Task: estimate the r²SCAN result for AgInS2 [Pna21, orthorhombic].
Answer: optical dielectric constant calculated with r2SCAN 6.44

Task: estimate the r²SCAN result for sulvanite-type Cu3TaS4 [P-43m, cubic].
Answer: optical dielectric constant calculated with r2SCAN 5.97

Task: estimate the r²SCAN result for TlInBr2 [R-3m, rhombohedral].
Answer: optical dielectric constant calculated with r2SCAN 5.37

Q: What does r²SCAN give for SrMg4S5 [R-3m]?
A: The optical dielectric constant calculated with r2SCAN is 4.89.